Crystal, Space group, Method, E_form [eV/atom]
FePd6Au5, No. 65, DFT (r2SCAN), -0.13
CsFeI3, No. 12, DFT (PBEsol), -0.89